{"compound": "aminated m-HfO2(001) surface, with 3.8 nm⁻² bridging NH2 and 3.8 nm⁻² bridging OH", "system": "recoil ejection of Hf(NH2) from the surface, kick along the outward normal to the group Hf(NH2) as a whole with ligands that it shared with its neighbours, which has 5 Hf-O and 1 N-Hf bonds to the surface and whose Hf lies 2.15 Å below the highest atom, 1.06 nm² cell at 0 K", "method": "RPBE on r2SCAN geometries", "remark": "not checked against measurements", "frozen-atom removal energy (to take neutral Hf(NH2) far away with every atom frozen) [eV]": 17.55}
{"compound": "bare buckled-dimer Si(100)-p(2×2) + H (5.1 nm⁻²)", "system": "recoil ejection of H from the surface, kick along the outward normal to the H atom, which has 1 H-Si bond to the surface and is outermost, 1.18 nm² cell at 0 K", "method": "r2SCAN+rVV10 on r2SCAN geometries", "remark": "the same calculation in r2SCAN missed its lab check on differences between elements' cohesive energies", "frozen-atom removal energy (to take neutral H far away with every atom frozen) [eV]": 3.52}
{"compound": "clean Mo(100) surface after addition of 10.1 Cl/nm²", "system": "recoil ejection of Cl from the surface, kick along the outward normal to the Cl atom, which has 2 Cl-Mo bonds to the surface and is outermost, 0.79 nm² cell at 0 K", "method": "r2SCAN meta-GGA", "remark": "this method missed its lab check on differences between elements' cohesive energies", "frozen-atom removal energy (to take neutral Cl far away with every atom frozen) [eV]": 3.86}
{"compound": "TiN(100) slab, bare before N was replaced by 2 O at 5.6 per nm²", "system": "recoil ejection of O from the surface, kick along the outward normal to the O atom, which has 4 O-Ti bonds to the surface and lies 2.09 Å below the highest atom, 0.71 nm² cell at 0 K", "method": "r2SCAN meta-GGA", "remark": "not checked against measurements", "frozen-atom removal energy (to take neutral O far away with every atom frozen) [eV]": 8.64}
{"compound": "Si0.5Ge0.5(100)-(2×1), with one H on each dimer atom, then modified (added HCl: 3.3 per nm²)", "system": "recoil ejection of H from the surface, kick along the outward normal to the H atom, which has 1 H-Ge bond to the surface and lies 2.10 Å below the highest atom, 1.22 nm² cell at 0 K", "method": "r2SCAN+rVV10 on r2SCAN geometries", "remark": "not checked against measurements", "frozen-atom removal energy (to take neutral H far away with every atom frozen) [eV]": 3.20}
{"compound": "single WSe2 sheet", "system": "recoil ejection of Se from the surface, kick 50° from the outward normal at a random open azimuth to the Se atom, which has 3 Se-W bonds to the surface and is outermost, 1.51 nm² cell at 0 K", "method": "RPBE on r2SCAN geometries", "remark": "not checked against measurements", "frozen-atom removal energy (to take neutral Se far away with every atom frozen) [eV]": 5.01}
{"compound": "F-modified monolayer MoS2 (2.9 F/nm²)", "system": "recoil ejection of S2MoF3 from the surface, kick along the outward normal to the group S2MoF3 as a whole, which has 2 S-Mo bonds to the surface and whose S lies 3.93 Å below the highest atom, 1.40 nm² cell at 0 K", "method": "RPBE on r2SCAN geometries", "remark": "not checked against measurements", "frozen-atom removal energy (to take neutral S2MoF3 far away with every atom frozen) [eV]": 2.13}
{"compound": "clean W(110) surface after addition of 21.2 O/nm²", "system": "recoil ejection of O from the surface, kick along the outward normal to the O atom, which has 1 O-W bond to the surface and is outermost, 0.85 nm² cell at 0 K", "method": "PBEsol on r2SCAN geometries", "remark": "the same calculation in r2SCAN missed its lab check on differences between elements' cohesive energies", "frozen-atom removal energy (to take neutral O far away with every atom frozen) [eV]": 8.75}
{"compound": "(101) surface of α-cristobalite SiO2 bearing 4.9 single silanols per nm², with 0.6 HCl per nm² added", "system": "recoil ejection of H2O from the surface, kick along the outward normal to the group H2O as a whole, which has no covalent bonds to the surface and whose O lies 0.34 Å below the highest atom, 1.63 nm² cell at 0 K", "method": "RPBE on r2SCAN geometries", "remark": "not checked against measurements", "frozen-atom removal energy (to take neutral H2O far away with every atom frozen) [eV]": 0.40}
{"compound": "pristine rutile TiO2(110)", "system": "recoil ejection of O from the surface, kick 50° from the outward normal at a random open azimuth to the O atom, which has 2 O-Ti bonds to the surface and is outermost, 1.15 nm² cell at 0 K", "method": "HSE06 on r2SCAN geometries", "remark": "not checked against measurements", "frozen-atom removal energy (to take neutral O far away with every atom frozen) [eV]": 8.02}
{"compound": "NH2/NH-terminated β-Si3N4(10-10) (4.5 and 4.5 nm⁻², respectively)", "system": "recoil ejection of N from the surface, kick along the outward normal to the N atom, which has 3 N-Si bonds to the surface and lies 2.70 Å below the highest atom, 1.32 nm² cell at 0 K", "method": "r2SCAN meta-GGA", "remark": "not checked against measurements", "frozen-atom removal energy (to take neutral N far away with every atom frozen) [eV]": 11.14}
{"compound": "rearranged form of fluorinated wurtzite ZnO(10-10), with F", "system": "recoil ejection of Zn from the surface, kick along the outward normal to the Zn atom, which has 4 Zn-F and 1 Zn-O bonds to the surface and lies 1.34 Å below the highest atom, 1.34 nm² cell at 0 K", "method": "r2SCAN+rVV10 on r2SCAN geometries", "remark": "not checked against measurements", "frozen-atom removal energy (to take neutral Zn far away with every atom frozen) [eV]": 9.13}
{"compound": "free sheet of graphene", "system": "recoil ejection of C from the surface, kick 25° from the outward normal at a random open azimuth to the C atom, which has 3 C-C bonds to the surface and is outermost, 3.91 nm² cell at 0 K", "method": "PBEsol on r2SCAN geometries", "remark": "the same calculation in r2SCAN missed its lab check on differences between elements' cohesive energies; may be of another electronic state than r2SCAN's", "frozen-atom removal energy (to take neutral C far away with every atom frozen) [eV]": 16.23}
{"compound": "fluorinated C-type In2O3(111) with 3.4 bridging F per nm²", "system": "recoil ejection of O from the surface, kick along the outward normal to the O atom, which has 4 O-In bonds to the surface and lies 1.83 Å below the highest atom, 1.78 nm² cell at 0 K", "method": "r2SCAN meta-GGA", "remark": "not checked against measurements", "frozen-atom removal energy (to take neutral O far away with every atom frozen) [eV]": 6.55}
{"compound": "clean Ru(0001) surface after addition of 7.9 O/nm²", "system": "recoil ejection of O from the surface, kick along the outward normal to the O atom, which has 3 O-Ru bonds to the surface and is outermost, 0.76 nm² cell at 0 K", "method": "r2SCAN meta-GGA", "remark": "this method missed its lab check on differences between elements' cohesive energies", "frozen-atom removal energy (to take neutral O far away with every atom frozen) [eV]": 5.48}
{"compound": "initially clean asymmetric-dimer Ge(100)-p(2×2) with HF added to a coverage of 1.6 × 10¹⁴ cm⁻²", "system": "recoil ejection of H from the surface, kick along the outward normal to the H atom, which has 1 H-Ge bond to the surface and lies 0.15 Å below the highest atom, 1.28 nm² cell at 0 K", "method": "PBEsol on r2SCAN geometries", "remark": "the same calculation in r2SCAN missed its lab check on differences between elements' cohesive energies", "frozen-atom removal energy (to take neutral H far away with every atom frozen) [eV]": 3.12}
{"compound": "GaN(0001), with three Cl for every four top Ga atoms", "system": "recoil ejection of Cl from the surface, kick along the outward normal to the Cl atom, which has 2 Cl-Ga bonds to the surface and lies 0.24 Å below the highest atom, 1.05 nm² cell at 0 K", "method": "r2SCAN+rVV10 on r2SCAN geometries", "remark": "not checked against measurements", "frozen-atom removal energy (to take neutral Cl far away with every atom frozen) [eV]": 4.54}
{"compound": "clean Al(111) surface after addition of 10.9 F/nm²", "system": "recoil ejection of F from the surface, kick along the outward normal to the F atom, which has 1 F-Al bond to the surface and is outermost, 0.83 nm² cell at 0 K", "method": "PBEsol on r2SCAN geometries", "remark": "the same calculation in r2SCAN missed its lab check on differences between elements' cohesive energies", "frozen-atom removal energy (to take neutral F far away with every atom frozen) [eV]": 7.24}
{"compound": "AlN(0001), with NH2 on three in four of the top Al atoms and NH3 on the rest, then modified (NH2 replaced by F: 1.0 per nm²)", "system": "recoil ejection of F from the surface, kick along the outward normal to the F atom, which has 1 F-Al bond to the surface and lies 0.80 Å below the highest atom, 1.00 nm² cell at 0 K", "method": "r2SCAN+rVV10 on r2SCAN geometries", "remark": "not checked against measurements", "frozen-atom removal energy (to take neutral F far away with every atom frozen) [eV]": 7.46}
{"compound": "rearranged amorphous InGaZnO4 with OH, then modified by adding 3.4 HCl per nm²", "system": "recoil ejection of Cl from the surface, kick along the outward normal to the Cl atom, which has 1 Cl-Zn bond to the surface and is outermost, 1.16 nm² cell at 0 K", "method": "RPBE on r2SCAN geometries", "remark": "not checked against measurements; a learned potential made the glass", "frozen-atom removal energy (to take neutral Cl far away with every atom frozen) [eV]": 4.09}
{"compound": "bare Ni(111) slab", "system": "recoil ejection of Ni from the surface, kick along the outward normal to the Ni atom, which has 9 Ni-Ni bonds to the surface and is outermost, 0.62 nm² cell at 0 K", "method": "r2SCAN meta-GGA", "remark": "this method missed its lab check on differences between elements' cohesive energies", "frozen-atom removal energy (to take neutral Ni far away with every atom frozen) [eV]": 5.91}
{"compound": "bare Cu(110) slab", "system": "recoil ejection of Cu from the surface, kick 50° from the outward normal at a random open azimuth to the Cu atom, which has 7 Cu-Cu bonds to the surface and is outermost, 0.72 nm² cell at 0 K", "method": "r2SCAN+rVV10 on r2SCAN geometries", "remark": "the same calculation in r2SCAN missed its lab check on differences between elements' cohesive energies", "frozen-atom removal energy (to take neutral Cu far away with every atom frozen) [eV]": 4.48}
{"compound": "(001)-oriented hydroxylated monoclinic ZrO2 with 7.5 bridging OH per nm²", "system": "recoil ejection of H from the surface, kick along the outward normal to the H atom, which has 1 H-O bond to the surface and is outermost, 1.07 nm² cell at 0 K", "method": "RPBE on r2SCAN geometries", "remark": "not checked against measurements", "frozen-atom removal energy (to take neutral H far away with every atom frozen) [eV]": 4.87}